DFT results

rev-vdW-DF2//r²SCAN+rVV10 run on pristine Ru(0001), reaction RuCpEt(CO)2 → Ru(C5H5)Et(CO)* + CO* (RuCpEt(CO)2 = dicarbonyl(cyclopentadienyl)(ethyl)ruthenium) at a full inhibitor layer of bis(dimethylamino)dimethylsilane (bound by SiMe2(NMe2)2 → SiC6H17N2* + ½ H2; 1.9 per nm²), in-plane cell area 1.57 nm² (remark: not checked against measurements; the inhibitors move aside, over an unknown barrier) finished: reaction energy from the separated reactants to the adsorbed products = -0.41 eV
ωB97M-V/SMD//B3LYP-D4 run on Ta-N cleavage by aqueous OH⁻ etchant on surface-oxidized Ta nitride (surface cluster model TaO(OH)2-NHTaO(OH)2), hydrolytic pathway, 1 M etchant, 3 added explicit waters (remark: this method missed its lab check; the metal has fewer neighbors than in many solids, so may react far more easily than its film; the metal may hold too few waters; ωB97M-V's barriers on metals are below measured ones; forms with a further bridge, which can be much lower, were left out) finished: overall free-energy barrier ΔG‡ (25 °C, largest climb from the reactants or any earlier minimum) = 35.0 kJ mol⁻¹, log10(k_Eyring/s⁻¹) per bond at 25 °C with 1 mol/L etchant = 6.7
r²SCAN+rVV10 run on bare Co(0001) surface, S atom (bonded to 3 Co of the surface) of reacted H2S (split into S (on Co) and 2 × H (on Co)), adsorbate coverage of 1.19 per nm² (remark: other products may be lower) finished: shortest S(adsorbate)–Co(surface) bond length = 2.14 Å, S-Co bond length to surface (max) = 2.21 Å, Δz above the uppermost heavy atom of the adsorbate-free surface = 1.8 Å
r2SCAN run on interstitial O in amorphous In-Ga-Zn oxide (In:Ga:Zn = 1:1:2), charge -2, as an oxide ion, with O bonded to Zn at 1.95 Å, Zn at 2.01 Å, Zn at 2.03 Å, Zn at 2.22 Å (remark: a learned potential made the glass) finished: highest harmonic vibrational frequency of the defect atoms (host fixed) = 492 1/cm, Bader effective charge of that O = -1.30 e
PBEsol + Boltzmann transport with a constant mean free path run on orthorhombic Ba2Bi4Cd3 (Cmce, No. 64), r2SCAN cell and atomic positions, with b > c > a (remark: the same calculation in r2SCAN missed its lab check; without dispersion, so weakly bound layers or chains may lie too far apart; the mean Hall coefficient's sign depends on the scattering that is assumed; may not be converged; so anisotropic that a polycrystal's value can lie far from the mean) finished: ordinary low-field Hall coefficient RH for B ∥ a at 295 K (negative for electrons) = 28.9 ×10⁻¹⁰ m³/C, ordinary Hall coefficient for B ∥ b and ωcτ ≪ 1 at 295 K (RH < 0 for electrons) = 8.38 ×10⁻¹⁰ m³/C, low-field ordinary RH (295 K, H ∥ c) = 7.18 ×10⁻¹⁰ m³/C, ordinary Hall effect (OHE) coefficient averaged over orientations at 295 K (weak field, negative for electrons) = 14.8 ×10⁻¹⁰ m³/C
ωB97M-V//ωB97X-D3(BJ) (ωB97X-V for some structures) run on gas-phase oxidative addition MoCp(CO)(NO) + SiH2Cl2 → MoH(SiHCl2)Cp(CO)(NO) (remark: this method missed its lab check on transition metals' reaction enthalpies; the bond is only partly broken in the product) finished: enthalpy of reaction at 298 K = -175.7 kJ mol⁻¹, ΔGr at 1 bar and 100 °C = -105.6 kJ mol⁻¹, ΔGr at 1 bar and 200 °C = -86.0 kJ mol⁻¹, ΔGr at 1 bar and 300 °C = -66.6 kJ mol⁻¹, ΔGr at 1 bar and 400 °C = -47.2 kJ mol⁻¹
r2SCAN run on cubic Ta (Im-3m, No. 229), freestanding (110) thin film (t = 0.7 nm), slab of 3 atomic layers, ordered Cl adlayer (6.5 atoms/nm²) on the top surface, 300 K, transport along [1-1-1] (remark: not checked against measurements) finished: ballistic conductance normalised to width = 9.38 G₀/nm, ballistic conductance normalised to cross-sectional area = 1.04 ×10¹⁵ S/m², Sharvin conductance per unit area relative to the bulk value = 0.607, (σ/τ)/(σ/τ)_bulk at equal constant τ = 0.424, fraction of the adsorbate-free film's ballistic conductance along the same lattice direction = 0.724
LDA run on rutile TiO2 with 1 Al for Ti and 1 Ta for Ti in 8 formula units, lowest arrangement found, (101) film clamped to the lattice of RuO2, space group P1, the ideal rutile cell's axes (remark: not checked against measurements; for one orientation of the dopants; undoped rutile TiO2 comes out much too soft; includes local shifts around the defects) finished: mean Ti polar displacement along the a axis = 0.017 Å, average b-axis polar displacement of titanium atoms = 0.016 Å, average polar displacement of Ti along c = 0.032 Å, ionic polarization P_ion (nominal charges) = 6.8 μC/cm²
r2SCAN run on amorphous In-Ga-Zn oxide (In:Ga:Zn = 2:1:2), Zn atom (bonded to 4 O at 1.94 to 2.09 Å), defect-free, quenched sample 1 (remark: such values missed their lab check; a learned potential made the glass) finished: ⁶⁷Zn C_Q = 23.0 MHz, ηQ = 0.46
HSE06 run on Hf0.5Zr0.5O2 (polar orthorhombic Pca2₁) doped with Ba on 6.25% of the cation sublattice and charge-balanced by vacancies on 3.12% of O sites, cell and ions relaxed to zero stress, single Hf15Zr15Ba2O62 SQS cell (remark: not checked against measurements) finished: bulk modulus (Voigt–Reuss–Hill average) = 178 GPa, Hill-averaged shear modulus = 94 GPa
RPBE run on diffusion of the Co vacancy along the coincidence interface of B20 CoSi(001) with bcc Ta(110), matched at 6:15 surface cells, rotated by 1°, Ta strained by 2.7% and -3.2% (remark: the same calculation in r2SCAN missed its lab check; an idealized interface; not relaxed in its magnetic state; the interface was relaxed in a higher electronic state) finished: ΔE_seg (reference: same defect in bulk CoSi, negative = segregation favored) = -0.68 eV
PBEsol + Landauer transport run on C at the asymmetric 35.4° grain boundary (1 -4 1)/(-11 -4 5) (Σ27) in L12 Al3Sc, most stable arrangement found, 1.88 solute atoms per nm² (remark: the same calculation in r2SCAN missed its lab check on pure metals' clean boundaries) finished: RA_doped − RA_clean = 0.179 fΩ m², ASR (area-specific resistance) = 1.92 fΩ m², 1 − T̄ for electrons incident from the (1 -4 1) grain (T̄ = mean transmission probability) = 52.9 %, 1 − T̄ for electrons incident from the (-11 -4 5) grain (T̄ = mean transmission probability) = 51.9 %, areal Landauer conductance = 0.2728 ×10¹⁵ S/m²